DFT results

At the r2SCAN+rVV10 level, bismuth oxysulphide (R3m, #160) shows a calculated smallest direct gap of 1.760 eV.
According to HSE06@PBE, ordered Ge<sub>1.5</sub>Si<sub>1.5</sub>N<sub>4</sub> (C2, #5) (+2.25% biaxial strain in the (010) plane) has a calculated smallest direct gap of 3.906 eV.
According to GW (G0W0@PBE), ordered AlAs<sub>0.5</sub>Sb<sub>0.5</sub> (P-4m2, #115) has a calculated smallest direct gap of 1.213 eV.
At the GFN1-xTB (tight binding) level, ordered Zr<sub>0.25</sub>Ti<sub>0.75</sub>S<sub>2</sub> (C222, #21) (-1.5% biaxial strain in the (001) plane, other dimensions held) shows a calculated smallest direct gap of 0.286 eV.
According to HSE06@PBE, ordered Mg<sub>0.75</sub>Zn<sub>0.25</sub>O (Pm-3m, #221) (-1.2% uniaxial strain along [111]) has a calculated smallest direct gap of 5.169 eV.
According to r²SCAN, monoclinic disilver carbonate (-2.4% uniaxial strain along [010]) has a calculated smallest direct gap of 1.572 eV.
According to GGA-PBEsol, TaNbO5 (C2/m) (at 2 GPa) has a calculated smallest direct gap of 1.841 eV.
According to HSE06@PBE, Al<sub>2</sub>Ga<sub>3</sub>InAs<sub>6</sub> (P3m1, #156) (+1% biaxial strain in the (11-20) plane) has a calculated smallest direct gap of 0.888 eV.
At the GW (G0W0@PBE) level, wurtzite aluminium antimonide (+4.5% shear strain between [11-20] and [0001]) shows a calculated smallest direct gap of 1.352 eV. Experimentally, unstrained AlSb (F-43m) has a smallest direct gap of 2.3 eV (300 K).
According to GGA-PBEsol, ZnCdLi<sub>2</sub>F<sub>6</sub> (R3, #146) (+2.4% uniaxial strain along [11-20], other dimensions held) has a calculated smallest direct gap of 3.749 eV.
At the PBE+D3(BJ) level, Bi<sub>6</sub>Te<sub>5</sub>Se (P3m1, #156) (remark: doubtful: the gap is so narrow that the bands may be crossed or inverted) shows a calculated smallest direct gap of 0.074 eV.
At the GGA-PBE level, TiPb<sub>3</sub>F<sub>10</sub> (Pmmm, #47) shows a calculated smallest direct gap of 1.996 eV.